r²SCAN+rVV10 predicts that HgGaAlSiAs4 (space group P-421m) has an E_form of -0.3 eV atom⁻¹. r²SCAN+rVV10 gives rocksalt BiY a total magnetic moment per atom of 0.0 μB per atom. DFT-r2SCAN gives the barium iridium oxide BaIr2O6 (space group P-31m, trigonal) an E_form of -1.4 eV atom⁻¹. DFT-r2SCAN gives Y9Sn4Se10 (space group Cm) a hyperbolic bandwidth of 0.79 eV, a chroma √(a*² + b*²) of 2, a L* of 58, an a* (CIE 1976 L*a*b*) of -2, a b* value of 1 and a minimum plasma frequency over polarization directions of 0.08 eV. DFT-HSE06 gives the barium gallium tin oxide BaGa2SnO6 (space group C2/m, monoclinic) a calculated energy band gap of 4.8 eV. DFT-HSE06 predicts that the magnesium gallium telluride MgGa2Te4 (space group P-42m, tetragonal) has a calculated energy band gap of 1.5 eV. rev-vdW-DF2 gives the zirconium molybdenum oxide ZrMo4O14 (space group P-1, triclinic) an E_form of -2.3 eV atom⁻¹. DFT-r2SCAN predicts that the (10-14) surface of NdCrB2O6 (space group R-3, rhombohedral) (remark: 4f levels left out) has a VBM depth below vacuum of 5.4 eV. r²SCAN+DMFT at 600 K with a fixed double counting, paramagnetic, with an assumed rate for phonons gives the hafnium tantalum cobalt boride Hf2TaCo20B6 (space group Fm-3m, cubic) (double counting: fixed, bands: r2scan, kelvin: 600) a DMFT resistivity at 600 K of 101 μΩ-cm. DFT-r2SCAN predicts that the (102) surface of copper aluminum sulfide Cu3AlS4 (space group I-42m, tetragonal) has a WF of 5.9 eV. DFT-r2SCAN predicts that Sr2TiTaO6 (space group Fm-3m) has a width of the transparency window above the lowest plasmon of 2.98 eV, a hyperbolic bandwidth of 0.00 eV, a chroma √(a*² + b*²) of 19, a L* of 24, an a* (CIE 1976 L*a*b*) of -8 and a b* value of -17. derived from AMSET without the carriers' screening of phonons (r²SCAN's bands fitted to HSE06's, with spin-orbit coupling), and from the phonons' Boltzmann equation (r²SCAN+rVV10) predicts that ordered Rb0.5Na0.5AlBiSb3 (space group Pmn2_1, orthorhombic) (temperature: 300) has a ZT_max (n-type, T = 600 K, κph scaled from 300 K) of 1.75.